Calculated properties

| Formula | Symmetry | System | Functional | Result | measured |
|---|---|---|---|---|---|
| MgPb | Pmma | +1.5% biaxial strain in the (001) plane | DFT-PBEsol | a-axis lattice constant 5.414 Å; b-axis lattice constant 3.598 Å; lattice constant c 5.272 Å; density 7.488 g/cm3; nearest-neighbor distance averaged over all atoms 3.190 Å; shortest Mg–neighbor distance in the first coordination shell 3.190 Å | - |
| CsCl-type AgMg | - | under 12 GPa pressure | DFT-PBEsol | a-axis lattice constant 3.150 Å; density 7.019 g/cm3; nearest-neighbor distance averaged over all atoms 2.728 Å; shortest Ag–neighbor distance in the first coordination shell 2.728 Å; largest Ag–ligand distance in the first coordination shell 2.728 Å; ΔV/V0 -11.63 % | AgMg (beta', Pm-3m) at ambient pressure: density 6.111 g/cm³ (single crystal, 77 K); AgMg (CsCl type, Pm-3m) at ambient pressure: a = 3.31 Å (298 K) |
| TiTaCu2 | Pmm2 | - | DFT-PBE | a-axis lattice constant 2.750 Å; b-axis lattice constant 4.633 Å; lattice constant c 4.728 Å; density 9.811 g/cm3; nearest-neighbor distance averaged over all atoms 2.734 Å | - |
| Ni₆WTa | P-6m2, no. 187 | ε_biax = -0.8% in the (0001) plane | DFT-r2SCAN | a-axis lattice constant 5.015 Å; lattice constant c 4.296 Å; density 12.72 g/cm3; nearest-neighbor distance averaged over all atoms 2.486 Å; shortest Ni–neighbor distance in the first coordination shell 2.453 Å; largest Ni–ligand distance in the first coordination shell 2.608 Å | - |
| InLiOTe | Pmm2, no. 25 | - | DFT (LDA) | a-axis lattice constant 3.706 Å; b-axis lattice constant 4.058 Å; lattice constant c 5.335 Å; density 5.492 g/cm3; nearest-neighbor distance averaged over all atoms 2.253 Å; shortest O–neighbor distance in the first coordination shell 2.094 Å | - |
| Sn₂Ag₃Co₃ | R3m, no. 160 | ISPIN = 1 | DFT-PBE | a-axis lattice constant 4.385 Å; lattice constant c 23.56 Å; density 9.368 g/cm3; nearest-neighbor distance averaged over all atoms 2.597 Å | - |
| SnGe3TeSe3 | Pm | +0.8% biaxial strain in the (001) plane | rVV10 | a-axis lattice constant 4.598 Å; b-axis lattice constant 4.138 Å; lattice constant c 11.61 Å; density 5.270 g/cm3; nearest-neighbor distance averaged over all atoms 2.668 Å; shortest Te–neighbor distance in the first coordination shell 2.813 Å | - |
| ZrPtS4 | P2/m | - | r2SCAN+D3(BJ) | a-axis lattice constant 5.774 Å; b-axis lattice constant 3.615 Å; lattice constant c 5.919 Å; density 5.577 g/cm3; nearest-neighbor distance averaged over all atoms 2.446 Å; lattice parameter β (conventional cell) 92.19 deg | - |
| ordered GaSb₀.₈As₀.₂ | R3m, no. 160 | - | DFT-PBEsol | a-axis lattice constant 4.264 Å; lattice constant c 52.16 Å; density 5.523 g/cm3; nearest-neighbor distance averaged over all atoms 2.585 Å | - |
| GeSi5C5Sn | Pm | +1% biaxial strain in the (001) plane | DFT-PBEsol | a-axis lattice constant 5.805 Å; b-axis lattice constant 3.173 Å; lattice constant c 8.213 Å; density 4.303 g/cm3; nearest-neighbor distance averaged over all atoms 1.961 Å; shortest Ge–neighbor distance in the first coordination shell 2.216 Å | - |
| ordered Sn₀.₄Ge₀.₆ | Cm, no. 8 | ε_biax = +2.25% in the (001) plane | DFT-r2SCAN | a-axis lattice constant 14.45 Å; b-axis lattice constant 4.368 Å; lattice constant c 10.44 Å; density 5.334 g/cm3; nearest-neighbor distance averaged over all atoms 2.557 Å; shortest Ge–neighbor distance in the first coordination shell 2.479 Å | - |
| ordered Ga₀.₅Al₀.₅As | Pmn2₁, no. 31 | - | DFT-PBE | a-axis lattice constant 4.056 Å; b-axis lattice constant 7.024 Å; lattice constant c 6.676 Å; density 4.304 g/cm3; nearest-neighbor distance averaged over all atoms 2.484 Å | - |
| Zn₂Na₂O₃ | P2₁/c, no. 14 | - | DFT-r2SCAN | a-axis lattice constant 5.797 Å; b-axis lattice constant 5.870 Å; lattice constant c 5.937 Å; density 4.193 g/cm3; nearest-neighbor distance averaged over all atoms 2.049 Å; lattice parameter β (conventional cell) 118.2 deg | - |
| W₂O₃S₃ | Cmm2, no. 35 | - | PBE+D3(BJ) | a-axis lattice constant 7.182 Å; b-axis lattice constant 9.083 Å; density 4.733 g/cm3; nearest-neighbor distance averaged over all atoms 1.986 Å; largest W–ligand distance in the first coordination shell 2.354 Å | - |
| Mo₄W₃ | Fmmm, no. 69 | - | DFT-PBE | a-axis lattice constant 3.173 Å; b-axis lattice constant 4.489 Å; lattice constant c 31.39 Å; density 13.89 g/cm3; nearest-neighbor distance averaged over all atoms 2.741 Å; shortest W–neighbor distance in the first coordination shell 2.748 Å | - |
| C14 HfFe2 | P63/mmc | +1.5% uniaxial strain along [0001] | DFT-PBE | a-axis lattice constant 4.920 Å; lattice constant c 8.141 Å; density 11.29 g/cm3; nearest-neighbor distance averaged over all atoms 2.596 Å; shortest Fe–neighbor distance in the first coordination shell 2.437 Å; largest Fe–ligand distance in the first coordination shell 2.489 Å | unstrained HfFe2 (MgZn2 type (C14), P63/mmc): a = 4.978, c = 8.137 Å |